Calculated properties

NiCoLaAs₂, (100) film, t ≈ 8 Å, outermost La atoms replaced with Nd by DFT-PBEsol (remark: doubtful) → DOS within ~0.2 eV of EF 1.216 states/eV per atom, spin polarization near EF 30.24 %